First-principles data

BiSb3S2Se2Te2 (Pm), -3.6% uniaxial strain along [100] by rev-vdW-DF2 => average volume per atom 29 A^3/atom
MnFe2PdNi2 (P4mm) by DFT (LDA) => density of states N(E) averaged over approximately EF ± 0.2 eV 0.991 states/eV per atom, spin polarization ratio near the Fermi energy -48.57 %, maximum spin magnetic moment on a single atom 3.292 μ_B